DFT results

aluminum antimonide, interstitial zinc, neutral charge state by GGA-PBEsol (remark: its small supercell probably lowers the symmetry) → on-site force constant of Zn (softest direction) 3.2 eV/Å², on-site force constant of Zn (intermediate direction) 3.2 eV/Å², on-site force constant of Zn (stiffest direction) 3.3 eV/Å²